Calculated properties

[DFT (PBEsol)] D019 Ti3In in P63/mmc, Y substituting for In, 1 in 6: DOS within ~0.4 eV of EF = 1.261 states/eV per atom
[DFT (LDA)] Sn4Ge3Si3 in Imm2, orthorhombic, As_Sn (site 2 of 4), 25% As: DOS within ~0.4 eV of EF = 0.231 states/eV per atom
[r2SCAN+SOC] Pt6ZnSb in P4/mmm, tetragonal, neutral C_i, 32-atom cell: DOS within ~0.4 eV of EF = 0.368 states/eV per atom
[hybrid DFT (HSE06)] TiCuGeSi in P4/nmm, tetragonal, neutral Cu_Si, 32-atom cell: DOS within ~0.4 eV of EF = 0.377 states/eV per atom
[hybrid DFT (HSE06)] Sr2Pd3CuZn4 in P-4m2, Au substituting for Zn (site 3 of 3), 12.5% Au: DOS within ~0.4 eV of EF = 0.313 states/eV per atom
[DFT (PBEsol)] L10 TiAl: DOS within ~0.4 eV of EF = 0.906 states/eV per atom
[r2SCAN+SOC] CaNbPd6 in P4/mmm, tetragonal, La_Ca, 1 in 4: DOS within ~0.4 eV of EF = 0.246 states/eV per atom
[MS0] Ca2Pt4Zn3Ga in P-4m2, tetragonal: DOS within ~0.4 eV of EF = 0.312 states/eV per atom
[hybrid DFT (HSE06)] cubic K2IrBr6, neutral V_Ir, 36-atom cell: DOS within ~0.4 eV of EF = 0.883 states/eV per atom
[DFT (r2SCAN)] LuCuZnAs2 in P3m1, trigonal: DOS within ~0.4 eV of EF = 0.054 states/eV per atom
[r2SCAN+rVV10] Cu6Zn5Al in C2/m, monoclinic, Mn_Cu (next to 1 Al and 7 Zn), 1 in 18: DOS within ~0.4 eV of EF = 0.227 states/eV per atom, spin polarization P close to the Fermi level = -3.76 %, cell spin magnetic moment = 4.025 μB, largest local magnetic moment (spin contribution) = 3.879 μB
[DFT (PBEsol)] ScWF6 in Fm-3m, cubic, Nb_W, 1 in 4 (remark: doubtful: a missing or small moment may come from starting with too little spin, or none): DOS within ~0.4 eV of EF = 0.898 states/eV per atom
[SCAN+rVV10] AgCu2 in Cm, monoclinic, neutral Cu_Ag (site 1 of 3), 36-atom cell: DOS within ~0.4 eV of EF = 0.289 states/eV per atom
[r2SCAN+rVV10] Sr2Pd6Sn in C2/m: DOS within ~0.4 eV of EF = 0.324 states/eV per atom
[r2SCAN-L] NbSnS2Se2 in P-3m1, trigonal, vanadium-on-tin substitution, 1 in 4: DOS within ~0.4 eV of EF = 0.420 states/eV per atom, largest local magnetic moment (spin contribution) = 1.504 μB
[HSE06+D3(BJ)] Ta2W2S7Te in P1, triclinic, neutral V_W (5-fold site), 24-atom cell: DOS within ~0.4 eV of EF = 0.241 states/eV per atom
[hybrid DFT (HSE06)] YCu3P2 in C2/m, monoclinic: DOS within ~0.4 eV of EF = 0.184 states/eV per atom
[rev-vdW-DF2] YCu3Al2 in P6/mmm, hexagonal, neutral V_Al, 54-atom cell: DOS within ~0.4 eV of EF = 0.480 states/eV per atom
[DFT (LDA)] Yb3Ag2HgGe3 in Amm2: DOS within ~0.4 eV of EF = 0.455 states/eV per atom
[r2SCAN+SOC] Y2RuIr3Si4 in C222, Sb substituting for Si (site 2 of 3), 1 in 12: DOS within ~0.4 eV of EF = 0.425 states/eV per atom
[DFT (PBEsol)] Nb3GaC in Cmcm, orthorhombic: DOS within ~0.4 eV of EF = 0.444 states/eV per atom
[HISS] Ta2RuCoSi2 in R-3m, rhombohedral: DOS within ~0.4 eV of EF = 0.557 states/eV per atom
[r2SCAN+rVV10] CuNiAl4Ru4 in P4/m, tetragonal: DOS within ~0.4 eV of EF = 0.682 states/eV per atom
[optB88-vdW] AlB2-type ScB2 in P6/mmm: DOS within ~0.4 eV of EF = 0.299 states/eV per atom
[vdW-DF-cx] CaMg2Pd9 in P4/mmm, neutral Ca-on-Pd antisite (site 2 of 4), 24-atom cell: DOS within ~0.4 eV of EF = 0.661 states/eV per atom
[DFT (PBEsol)] ZrTi2Fe3 in P4/mmm, tetragonal: DOS within ~0.4 eV of EF = 0.582 states/eV per atom
[BEEF-vdW] La2Ir4GaSi3 in C222, orthorhombic: DOS within ~0.4 eV of EF = 0.555 states/eV per atom
[DFT (r2SCAN)] SrZn2Al6 in P4/mmm, tetragonal, Ca_Sr, 1 in 4 (remark: doubtful): DOS within ~0.4 eV of EF = 0.376 states/eV per atom
[r2SCAN+D3(BJ)] HfPt3Se6Te2 in P3m1, trigonal, Bi_Se (site 2 of 6), 1 in 18: DOS within ~0.4 eV of EF = 0.276 states/eV per atom
[TM] NbVCu2Ge4 in P4mm, neutral Cu vacancy, 32-atom cell: DOS within ~0.4 eV of EF = 0.307 states/eV per atom
[DFT (PBEsol)] Sr2MgRh4Ge3 in C222, orthorhombic, Ga_Ge (4-fold site), 1 in 9: DOS within ~0.4 eV of EF = 0.408 states/eV per atom
[WC] WNb6 in C2/m: DOS within ~0.4 eV of EF = 1.239 states/eV per atom